Simulation summary

With PBE0-D3(BJ)//ωB97X-D3(BJ), we obtain for gaseous Ni(C2Me2)(CO)3 (name: (2-butyne)tricarbonylnickel) (remark: not checked against measurements; the double hybrid and the other functionals disagree) a vertical ionisation energy (VIE) of 7.30 eV and an adiabatic IP of 6.89 eV.
Calculations on the reaction O-H* + MoO2(acac)2 → O-MoO(OH)(acac)2* (MoO2(acac)2 = bis(acetylacetonato)dioxomolybdenum) on amorphous Ta2O5 with 4.7 OH/nm² (1.27 nm² cell) with rev-vdW-DF2//r2SCAN+rVV10 (remark: not checked against measurements; one patch of a glass that a learned potential made; the slab has a lower form) yield a final-state energy with products adsorbed, relative to reactants at infinite separation of -0.73 eV.
With r2SCAN+rVV10, we obtain for single Na atom on freestanding 1T-SnS2 monolayer with one S vacancy in the top S layer (where it lands from above) (remark: this method missed its lab check) a vertical displacement from the sheet midplane, upward positive of 2.87 Å.
With HSE06 on r2SCAN geometries, we obtain for an O atom (bonded to 2 In and 2 Zn; 3.70 Å from the defect) at an O vacancy (charge +2; the missing O was bonded to 1 In, 1 Ga and 1 Zn; nearest metals Ga at 2.2 Å, In at 2.3 Å, Zn at 2.3 Å, Zn at 2.7 Å and Zn at 3.2 Å) in InGaZnO4 quenched into the amorphous state at 3 K ps⁻¹ (remark: such values missed their lab check; a learned potential made the glass) a ¹⁷O C_Q of 2.21 MHz.